* Si in place of one Ni atom 3.4 Å below the ferromagnetic Ni(100) surface: r2SCAN+rVV10 on rescaled rev-vdW-DF2 geometries (remark: the same calculation in rev-vdW-DF2 missed its lab check on pure metals) formation energy of substitutional Si on the Ni site, referenced to solid Si and ferromagnetic solid Ni -1.49 eV, energy of the impurity at this site relative to the same kind of site 5.2 Å deep (negative means more stable here) 0.07 eV
* monoclinic hafnium oxide, C$_{O}$–Zr$_{Hf}$ center, charge -1, spin 1/2, on the O site with 4 Hf at a mean 2.20 Å, about C1 symmetry, nucleus: Zr with 6 O at 2.06 to 2.30 Å and 1 C at 2.18 Å, part of the defect, 2.18 Å from the atom with the most spin: HSE06 (remark: this charge is never the stable one) f-projected spin magnetization within the atom's PAW sphere 0.002 electrons